At the GFN1-xTB (tight binding) level, NbSi3C4 (space group R3m) shows a DOS within ~0.2 eV of E_F of 0.587 states/eV per atom. According to rMS-RPBEl, BaPtSi3 (space group I4mm) (-3% biaxial strain in the (001) plane) has a DOS within ~0.2 eV of E_F of 0.292 states/eV per atom, a strain-induced change in total energy of 22.59 meV atom⁻¹ and an average of the two in-plane principal stresses (tension taken as positive) of -6.324 GPa. At the DFT-HSE06 level, Nb2TiGeC4 (space group P3m1) shows a DOS within ~0.2 eV of E_F of 0.240 states/eV per atom. At the DFT (LDA) level, V6PdPt (space group Pm-3) shows a DOS within ~0.2 eV of E_F of 1.518 states/eV per atom.